Computed values

* BiPbK2Sb [No. 46]: PET-MAD-S 1.6 (machine-learned potential) E_form -0.37 eV per atom
* InZnHf2 [No. 123]: optB88-vdW E_form -0.15 eV per atom
* BaInGa2Ge [Imm2]: SevenNet-l3i5 (machine-learned potential) E_form -0.37 eV per atom
* BaGaInS4 [P4/nbm]: r2SCAN+rVV10 E_form -1.38 eV per atom